perovskite (SrZrO3)_8 containing 1 Sr-site Na and 1 O-site F, lowest arrangement found, stress-free, space group Pm
functional: DFT (PBEsol)
remark: not checked against measurements; its force constants are noisier than usual
lowest Γ-point optical phonon frequency (40-atom cell, no LO-TO splitting): 69 cm-1
highest optical phonon frequency at q = 0 (40-atom cell, no non-analytical correction): 784 cm-1

bare bixbyite In2O3(111), recoil ejection of In from the surface, kick along the outward normal to the In atom, which has 5 In-O bonds to the surface and lies 0.87 Å below the highest atom, 1.78 nm² cell at 0 K
functional: r2SCAN meta-GGA
remark: not checked against measurements
neutral In removal energy at frozen geometry: 11.93 eV

α-Al2O3 (0001) (hydroxylated, bridging OH: 15.3 nm⁻²), C atom (in CH3Ga; bonded to 3 H and Ga) of the adsorbed product of the step O-H* + O-GaMe2* → (O)2GaMe* + CH4 (earlier: GaMe3 binds at O-H and loses Me as CH4), coverage 0.73 per nm²
functional: r²SCAN+rVV10
remark: the product may have lower forms
d_C-H: 1.09 Å
d_C-Ga: 1.95 Å
height h above the top non-H atom of the adsorbate-free slab: 2.7 Å

O-covered Mo(110) (0.50 ML, threefold sites, 2×1), C atom (in C2H6N; bonded to 3 H and N; one of 2 alike) of reacted ZrCp(NMe2)3 (split into C9H17N2Zr (on Mo and O) and C2H6N (on Mo)), coverage 0.89 per nm²
functional: RPBE ΔSCF on r²SCAN+rVV10 geometries
remark: not checked against measurements; other products may be lower
C 1s binding energy plus the adsorbate-free surface's work function, minus the 1s binding energy of C bonded to 3 H and N in gas-phase ZrCp(NMe2)3: -0.55 eV

Si(100)-(2×1), with one Cl on each dimer atom, etch step (*Si)2(*SiCl)SiCl + HCl(g) → (*Si)2SiCl2 + *SiHCl (HCl breaking the Si-Si dimer bond; doped with As; As in place of a subsurface Si, two bonds from the site), 1.18 nm² cell
functional: HSE06-D3(BJ)//r²SCAN+rVV10
remark: not checked against measurements; a state is metallic, and so sensitive to the k-mesh; for very heavy doping, and the dopant's effect is uncertain by about 0.1 eV; its electronic state is in doubt
energy change on forming the product from the separated reactants: -0.04 eV

MgZnO2 [Pmc21], interstitial Ru, an ordered alloy
functional: DD-RSH-CAM
remark: a lower state may be missing; a charge may not be stable; this method missed its lab check
highest stable charge state: 5 e

Si on the Mo site at the (112)[1-10] symmetric tilt grain boundary in C11b MoSi2, one antisite atom per 0.82 nm²
functional: RPBE
remark: not checked against measurements; the antisite atom relaxes over 1 Å off that site
segregation energy at the most stable site, relative to a substitutional site in bulk MoSi2 (negative = favorable segregation): -2.21 eV

titanium disilicide [Cmcm, No. 63], sulfur hopping between interstitial positions, on the way S takes a site of Si and pushes that atom out, in the fastest direction, along [001]
functional: r²SCAN+rVV10 + harmonic transition-state theory on rescaled r²SCAN geometries and vibrations
remark: not checked against measurements; an unconverged hop may be higher; most of the impurity would be trapped at vacancies, so a measured diffusivity would be lower
log10 of the diffusion coefficient in m²/s at 100 °C: -17.9
log10 of the diffusion coefficient in m²/s at 400 °C: -12.8
log10 of the diffusion coefficient in m²/s at 800 °C: -10.4
effective activation energy of diffusivity, −kB d(ln D)/d(1/T), at 400 °C: 0.85 eV
log10 of the diffusion pre-exponential factor D0 (m²/s) at 400 °C: -6.5

beta-gallium sesquioxide [C2/m, No. 12], H_{i}–Be_{Ga} center, in its lowest form at each charge
functional: r2SCAN meta-GGA
remark: not checked against measurements
V_rel (q = 0): -6.1 Å^3
dE_f/dε for biaxial strain in the (001) plane, tension positive, q = 0: 103 meV/%
∂E_form/∂ε for [100] uniaxial loading with free lateral relaxation, tensile strain positive, charge 0: 0 meV/%

C-type yttrium sesquioxide, Si_{Y}–Al_{Y} center, charge 0, spin 1/2, on the Y site with 6 O at a mean 2.28 Å and the Y site with 6 O at a mean 2.28 Å, about C1 symmetry, nucleus: O with 4 Y at 2.22 to 2.37 Å, 2.37 Å from the atom with the most spin
functional: HSE06 hybrid DFT
remark: this charge is never the stable one
¹⁷O principal hyperfine coupling constant (smallest in magnitude): -13.6 MHz
principal component of A(¹⁷O) with the second-largest magnitude: -14.0 MHz
¹⁷O A-tensor eigenvalue of largest magnitude: -22.8 MHz
core spin-polarisation contribution to A_iso(¹⁷O): 1.89 MHz

reaction Al(C2H5)(Cp)* → Al(C2H5)* + (Cp)* on Al/Cu-terminated η2-CuAl(001) (axes b < c < a)
functional: optB88-vdW//rev-vdW-DF2
remark: the same calculation in rev-vdW-DF2 missed its lab check
activation energy (Ea) relative to the adsorbed reactant state: 0.01 eV

gaseous WOI, name: iodooxotungsten
functional: G0W0@ωB97X-D3(BJ)//ωB97X-D3(BJ)
remark: not checked against measurements
ionization energy of occupied level 1, counted from the highest, degenerate levels grouped: 8.7 eV
ionization energy of occupied level 2, counted from the highest, degenerate levels grouped: 9.2 eV
ionization energy of occupied level 3, counted from the highest, degenerate levels grouped: 9.5 eV
ionization energy of occupied level 4, counted from the highest, degenerate levels grouped: 10.4 eV
ionization energy of occupied level 5, counted from the highest, degenerate levels grouped: 10.5 eV
ionization energy of occupied level 6, counted from the highest, degenerate levels grouped: 10.8 eV

NiF2(110) slab, reaction Ni(OCH3)2* → Ni vacancy + Ni(OCH3)2(g) at a top Ni atom (originally bonded to 5 F), 1.20 nm² cell
functional: RPBE//r²SCAN+rVV10
remark: not checked against measurements
etch product desorption energy: 2.11 eV

amorphous 2:1:1 indium-gallium-zinc oxide, O atom (bonded to 2 In and 1 Ga; to 3 In and 1 Ga without the defect; 2.50 Å from the defect) at an O vacancy holding one H (charge -1; as H on metal; the missing O was bonded to 3 In and 1 Zn; nearest metals Zn at 1.7 Å, In at 1.9 Å, In at 2.0 Å, In at 2.4 Å and Ga at 3.7 Å)
functional: r2SCAN meta-GGA
remark: such values missed their lab check; a learned potential made the glass; it may ionize in a larger cell; metals trap two of the electrons, and in HSE06 such forms are almost never as stable as charge +1
¹⁷O quadrupole coupling constant (C_Q): 4.81 MHz
EFG asymmetry parameter η: 0.46

Mg-doped tetragonal (P42/nmc) HfO2 with Mg on 6.25% of cation sites and compensating vacancies on 3.12% of O sites, clamped to the polar phase's (001) plane at -2% biaxial strain, in its own lowest orientation, one quasi-random Hf30Mg2O62 cell
functional: HSE06 on r²SCAN+rVV10 geometries
remark: not checked against measurements; the tetragonal cell is distorted, and is tetragonal only on average
calculated E_gap (counting any defect levels): 6.0 eV

initially bare Rh(100), after adsorbing 10.5 S per nm², removal of one surface atom as Rh(g), 1.15 nm² cell
functional: rev-vdW-DF2//r²SCAN+rVV10
remark: not checked against measurements; a rebuilt layer, which a real surface needn't reach; an upper bound; r2SCAN+rVV10's magnetism here may be an artefact
minimum removal energy over the sites sampled, any ligands coming from the surface: 6.58 eV